According to optB88-vdW, PtNb₂S₆ (P1̄) (Cm configuration) has a near-Fermi-level density of states (DOS, window half-width ≈ 0.4 eV) of 0.452 states/eV per atom.
At the vdW-DF-C09 level, In2AgAu3Sn3 (P3m1) shows a calculated VBM–CBM gap of 0.00 eV.